* MnO₈P₂Sr (No. 147): DFT-HSE06 computed minimum direct band gap 3.56 eV
* Bi₂CsO₅Rb₃ (No. 8): DFT-HSE06 computed minimum direct band gap 4.02 eV, computed E_g^SOC 3.90 eV, computed spin-orbit-corrected direct band-gap energy 3.92 eV
* O₅Pb₂Te (No. 15): DFT-HSE06 computed minimum direct band gap 3.66 eV, computed E_g^SOC 3.23 eV, computed spin-orbit-corrected direct band-gap energy 3.51 eV
* Br₄In₃Tl (No. 65): DFT-HSE06 computed minimum direct band gap 1.63 eV, computed E_g^SOC 1.52 eV, computed spin-orbit-corrected direct band-gap energy 1.52 eV
* Cl₆CsMgRu (No. 149): DFT-HSE06 computed minimum direct band gap 2.18 eV
* Ag₅Cu₃O₁₆P₄ (No. 15): DFT-HSE06 computed minimum direct band gap 0.72 eV
* CrMnO₄ (No. 63): DFT-HSE06 computed minimum direct band gap 1.41 eV
* C₁₆H₁₂Cl₂O₂S (No. 2): DFT-HSE06 computed minimum direct band gap 3.51 eV, computed E_g^SOC 3.48 eV
* HfS₈Sc₃Tl₃ (No. 166): DFT-r2SCAN computed minimum direct band gap 1.17 eV, computed E_g^SOC 1.09 eV
* ScSe₆Tl₃U₂ (No. 12): DFT-HSE06 computed minimum direct band gap 1.37 eV
* CsAgLaBr6 (C2): DFT-HSE06 computed minimum direct band gap 1.32 eV
* trigonal B₇Fe₃IO₁₃ boracite: DFT-HSE06 computed minimum direct band gap 4.08 eV, computed E_g^SOC 4.04 eV